Calculated properties

We ran HSE06 on Mg on Al's site in wurtzite AlN [P63mc] (charge 0, spin 1/2, about C3v symmetry, nucleus: N with 4 Al at 1.89 to 1.90 Å, 2.9 Å from the atom with the most spin, mean of 3 alike) and found that its ¹⁴N principal hyperfine coupling constant (smallest in magnitude) is -0.43 MHz, its ¹⁴N principal hyperfine coupling constant (middle by magnitude) is -0.47 MHz, its largest-magnitude principal value of the ¹⁴N hyperfine tensor is 8.79 MHz and its core polarisation term of the ¹⁴N isotropic HFCC is -2.96 MHz.
We ran HSE06 on a Mn-on-Ga substitution in wurtzite gallium(III) nitride (charge -1, spin 5/2, about C3v symmetry, nucleus: N with 3 Ga at 1.90 to 1.91 Å and 1 Mn at 2.08 Å, 2.08 Å from the atom with the most spin) and found that its ¹⁴N principal hyperfine coupling constant (smallest in magnitude) is 0.88 MHz, its ¹⁴N principal hyperfine coupling constant (middle by magnitude) is 0.88 MHz, its largest-magnitude principal value of the ¹⁴N hyperfine tensor is 1.81 MHz and its core polarisation term of the ¹⁴N isotropic HFCC is -0.25 MHz.